DFT results

* monoclinic HfO2 (P21/c): DFT-r2SCAN (remark: doubtful: it includes the strain energy of another functional's geometry) energy relative to the Pca21 structure -20.63 meV/atom